[PET-MAD-S 1.6 (machine-learned potential)] triclinic CdKFBrCl (P1): V/N = 26.9 Å3/atom